First-principles data

amorphous InGaZnO4 (cooled at 3 K/ps), Ga atom (bonded to 5 O; 3.80 Å from the defect) at an O vacancy holding two H (charge 0; as two H on metals; the missing O was bonded to 1 In, 1 Ga and 2 Zn; nearest metals Ga at 1.9 Å, Zn at 2.2 Å, In at 2.4 Å, Zn at 2.5 Å and Ga at 3.5 Å) by r2SCAN (remark: such values missed their lab check; a learned potential made the glass) → quadrupole coupling C_Q of ⁷¹Ga -17.5 MHz, field-gradient asymmetry η 0.43